Q: What does r²SCAN + SOC give for n-type carriers in Pd2Ni2TiHf2As4 (space group #6) (remark: The undoped crystal's own electrons and holes change the coefficient by 10 μV/K or more up to 10²⁰ per cm³ at 300 K, up to 10²¹ at 600 K and up to 10²¹ at 900 K, and the second set's often at heavier doping and lower temperature too. Those values hang on the overlap, and on giving electrons and holes the same relaxation time. r2SCAN can close a real gap. HSE06 gives these bands no gap)?
A: The Seebeck coefficient α for a doping density of 1e+18/cm³ at 600 K is 0 μV/K, the Seebeck coefficient α for a doping density of 1e+19/cm³ at 600 K is -1 μV/K, the Seebeck coefficient α for a doping density of 1e+20/cm³ at 600 K is -12 μV/K and the Seebeck coefficient α for a doping density of 1e+21/cm³ at 600 K is -69 μV/K.